crystal  space group  theory  remark  ΔE_mix vs. Amm2 Fe₁₃Ga₃ and Amm2 Fe₁₃In₃ [meV atom⁻¹]
Fe13InGa2  Amm2  BEEF-vdW  doubtful: it includes the strain energy of another functional's geometry  16.24